Calculated properties

PET-MAD-S 1.6 (machine-learned potential) predicts that Hf2ZrTiN4 [Cm] (ε_biax = +3% in the (001) plane) has an energy relative to the unstrained structure of 27.36 meV/atom and a half-trace of the in-plane stress tensor (compression negative) of 12.37 GPa. PBE gives W [Im-3m] (-4.5% biaxial strain in the (001) plane, other dimensions held) an average nearest-neighbor distance of 2.673 Å, a min. W–1NN distance of 2.673 Å and a d_max from W to its first coordination shell of 2.673 Å. PBEsol gives Ru4Pt2NiAl7 [P4mm] (pressure: 8 GPa) a V/N of 12.8 A^3/atom. PBE predicts that Cu3GeO4 [Cm] has a density of states within about 0.2 eV of the Fermi energy of 0.685 states/eV per atom, a near-EF spin polarization of -5.08 % and a maximum site-projected spin moment of 0.401 μ_B.